DFT results

Within r²SCAN, ScNbNi6 (No. 25) is found to have an electronic density of states at the Fermi level N(E_F) of 0.47 per eV per atom.